We ran PET-MAD, on structures that it relaxed and DFT didn't on the (001) facet of TaPd2Cu [Pmmn] (remark: on (001), with the saddle 0.01 eV below the gas) and found that its Ea(H2O(g) dissociative adsorption, MLIP//MLIP) is 0.00 eV.
We ran PET-MAD, on structures that it relaxed and DFT didn't on the (111) facet of cubic Laves phase CaNi2 (remark: on (111), with the saddle 0.88 eV below the gas) and found that its Ea(H2O(g) dissociative adsorption, MLIP//MLIP) is 0.00 eV.